crystal & space group & functional & result \\
\hline
C$_{18}$H$_{14}$ClNO$_{2}$ & P2$_{1}$, no. 4 & r²SCAN+rVV10 & field gradient Vzz (N) -8.01 ×10²¹ V/m²; field gradient's asymmetry (N) 0.20; quadrupole coupling size (N) 3.96 MHz; highest NQR line (N) 3.17 MHz; field gradient Vzz (Cl) 34.0 ×10²¹ V/m²; field gradient's asymmetry (Cl) 0.12 \\
Sr$_{2}$Ca$_{2}$SbAsO & I4mm, no. 107 & r²SCAN+rVV10 & field gradient Vzz (Ca) -4.98 ×10²¹ V/m²; field gradient's asymmetry (Ca) 0.04; quadrupole coupling size (Ca) 4.91 MHz; highest NQR line (Ca) 1.05 MHz; field gradient Vzz (Sb) 0.66 ×10²¹ V/m²; field gradient's asymmetry (Sb) 0.00 \\